Simulation summary

Formula & Space group & Case & Functional & Volume [Å³ per atom] \\
\hline
AgAu2Co & Pmm2 & (001)-plane biaxial strain: +1% & MACE-MPA-0 (machine-learned potential) & 16.6 \\